Calculated properties

| formula | system | theory | remark | thermochemical threshold energy at 0 K [eV] |
|---|---|---|---|---|
| electron ionization of gaseous SiH3(CF3) with neutral loss of SiH3 to leave CF3⁺ and 2 free electrons | - | B2GP-PLYP-D3(BJ)//ωB97X-D3(BJ) | not checked against measurements | 12.62 |
| gas-phase dissociative ionization e⁻ + ZnCl(dmp) → Zn(dmp) + Cl⁺ + 2 e⁻ | dmp: 3-dimethylaminopropyl | B2GP-PLYP-D3(BJ)//ωB97X-D3(BJ) | not checked against measurements | 17.76 |
| ion-pair dissociation of gaseous Zr(NH2) into Zr⁺ and NH2⁻ by electron impact | - | ωB97M-V//ωB97X-D3(BJ) | not checked against measurements; a ground state's spin is unsure; an atom's spin-orbit lowering may be too small | 9.85 |
| electron ionization of gaseous CH2(SiCl3)2 with neutral loss of SiCl3CH2 to leave SiCl3⁺ and 2 free electrons | parent molecule: bis(trichlorosilyl)methane | PBE0-D3(BJ)//ωB97X-D3(BJ) | not checked against measurements | 11.76 |
| gas-phase electron-impact dissociative ionization InHBr2 + e⁻ → Br⁺ + InHBr + 2e⁻ | - | PBE0-D3(BJ)//ωB97X-D3(BJ) | not checked against measurements | 15.12 |
| the gas-phase dissociative electron attachment e⁻ + ZnF(OH) → Zn(OH)⁻ + F | - | ωB97M-V//ωB97X-D3(BJ) | not checked against measurements | 3.69 |
| gas-phase electron-impact dissociative ionization ZrHF3 + e⁻ → H⁺ + ZrF3 + 2e⁻ | - | CCSD(T)//ωB97X-D3(BJ) | not checked against measurements | 16.75 |
| fragmentation of gaseous Fe(PF3) into Fe⁻ and PF3 upon electron attachment | - | PBE0-D3(BJ)//ωB97X-D3(BJ) | not checked against measurements; a ground state's spin is unsure | 0.04 |
| electron attachment to an isolated P(SH)2 molecule with dissociation into neutral P(SH) and the SH⁻ anion | - | r2SCAN-D4//ωB97X-D3(BJ) | not checked against measurements; a ground state's spin is unsure | 0.54 |
| gas-phase dissociative ionization e⁻ + HfCpH → HfH⁺ + Cp + 2 e⁻ | - | PBE0-D3(BJ)//ωB97X-D3(BJ) | not checked against measurements; a ground state's spin is unsure; a structure keeps a stray imaginary mode | 11.37 |
| gas-phase dissociative ionization e⁻ + Zr(CH2tBu)Cl3 → ZrCl3⁺ + CH2tBu + 2 e⁻ | - | r2SCAN-D4//ωB97X-D3(BJ) | not checked against measurements | 10.49 |
| the gas-phase dissociative electron attachment e⁻ + P(O)H → PH + O⁻ | - | B2GP-PLYP-D3(BJ)//ωB97X-D3(BJ) | not checked against measurements | 4.36 |
| H-atom loss on electron ionization of gaseous CH2BrI (products: CHBrI⁺ + H + 2 e⁻) | - | r2SCAN-D4//ωB97X-D3(BJ) | - | 11.82 |
| gas-phase ion-pair formation e⁻ + FeCpCl(CO)2 → FeCpCl(CO)⁻ + CO⁺ + e⁻ | - | PBE0-D3(BJ)//ωB97X-D3(BJ) | not checked against measurements; the double hybrid and the other functionals disagree; a ground state's spin is unsure | 13.11 |
| the gas-phase dissociative electron attachment e⁻ + Hdmap → dmap⁻ + H | parent molecule: 1-dimethylamino-2-propanol, dmap: 1-dimethylamino-2-propoxyl radical | PBE0-D3(BJ)//ωB97X-D3(BJ) | not checked against measurements | 2.58 |
| gas-phase electron-impact dissociative ionization SiH(OSiH3) + e⁻ → H⁺ + Si(OSiH3) + 2e⁻ | - | r2SCAN-D4//ωB97X-D3(BJ) | not checked against measurements | 16.61 |